Calculated properties

With RPBE ΔSCF on r2SCAN+rVV10 geometries, we obtain for an I atom (bonded to Ti of the surface; one of 4 alike) of reacted SiI4 (split into Si (on Si and Ti) and 4 × I (on Ti)) on bare C54-TiSi2(001) (coverage 0.64 per nm²) (remark: its lab check passed, but had no case like this; the thin slab distorts; the surface is metastable, as it has a lower form; other products may be lower) an I 3d5/2 binding energy (referenced to the Fermi level, calibrated to one measured line) of 618.83 eV.
Calculations on an I atom (in H2ISi; bonded to Si) of reacted SiH2I2 (split into H2ISi (on O) and I (on La)) on hydroxylated (0001) slab of hexagonal La2O3 (OH coverage: 10.0 nm⁻²) (adsorbed at a surface density of 0.83 × 10¹⁴ per cm²) with r2SCAN ΔSCF on r2SCAN+rVV10 geometries (remark: its lab check passed, but had no case like this; one of several forms of this termination; the surface is metastable, as it has a lower form; other products may be lower; a little less sure, as it converged slowly) yield an I 3d5/2 binding energy (referenced to the vacuum level of the adsorbate-free surface, calibrated to one measured line) of 623.87 eV.
With PBEsol ΔSCF on r2SCAN+rVV10 geometries, we obtain for an I atom (bonded to Hf, and to Hf of the surface; I-Hf 2.95 Å, I-surface Hf 3.03 Å) of intact adsorbed HfI4 on bare m-HfO2(-111) surface (adsorbed at a surface density of 0.76 × 10¹⁴ per cm²) (remark: its lab check passed, but had no case like this) an I 3d5/2 binding energy (referenced to the vacuum level of the adsorbate-free surface, calibrated to one measured line) of 624.58 eV.
With RPBE ΔSCF on r2SCAN+rVV10 geometries, we obtain for an I atom (bonded to 4 Ta of the surface; one of 2 alike) of reacted SiH2I2 (split into SiH (on Ta), H (on Ta) and 2 × I (on Ta)) on bare Ta(110) surface (adsorbed at a surface density of 0.81 × 10¹⁴ per cm²) (remark: its lab check passed, but had no case like this; other products may be lower) an I 3d5/2 binding energy (referenced to the Fermi level, calibrated to one measured line) of 620.46 eV.
With r2SCAN ΔSCF on r2SCAN+rVV10 geometries, we obtain for an I atom (bonded to Si; accepting an H bond from O) of intact adsorbed SiH2I2 on (0001) face of wurtzite-structure ZnO after hydroxylation, carrying 5.6 OH bridges per nm² (adsorbed at a surface density of 0.92 × 10¹⁴ per cm²) (remark: its lab check passed, but had no case like this; the slab has an unscreened polarization field; the slab's own field lowers the top's lines by roughly 0.2 eV against the substrate's; at best metastable, as a reacted form is lower; a bond of the surface opens) an I 3d5/2 binding energy (referenced to the vacuum level of the adsorbate-free surface, calibrated to one measured line) of 621.81 eV.